Simulation summary

SrAgBiF$_{6}$ (#102)
functional: r2SCAN
splitting of the top two valence bands: 0.00 eV

Cs$_{5}$AgAs$_{2}$ (#166)
functional: r2SCAN+rVV10
splitting of the top two valence bands: 0.20 eV

Rb$_{2}$Ag$_{2}$SnTe$_{4}$ (#42)
functional: r2SCAN+rVV10
splitting of the top two valence bands: 0.30 eV

Sr$_{2}$MgBr$_{6}$ (#14)
functional: r2SCAN+rVV10
splitting of the top two valence bands: 0.03 eV

MgZnMo$_{2}$N$_{4}$ (#164)
functional: r2SCAN
splitting of the top two valence bands: 0.85 eV

Mg$_{2}$GeSe$_{4}$ (#121)
functional: r2SCAN+rVV10
splitting of the top two valence bands: 0.45 eV

potassium lanthanum sulfide (#166)
functional: r2SCAN+rVV10
splitting of the top two valence bands: 0.00 eV

SnReO$_{4}$Cl (#31)
functional: r2SCAN+rVV10
splitting of the top two valence bands: 0.00 eV